tetragonal barium zirconate (BaZrO3) (space group I4/mcm), (001) biaxial strain, ε = -1.5% by rigid-ion Morse (force field) (remark: doubtful) → energy difference ΔE with respect to the unstrained lattice 9.321 meV/atom, half-trace of the in-plane stress tensor (compression negative) -7.007 GPa
monoclinic InGa2AlAs4 (indium gallium aluminum arsenide) (space group C2/m) by optB88-vdW (remark: doubtful: it includes the strain energy of another functional's geometry) → ΔHf -0.03 eV/atom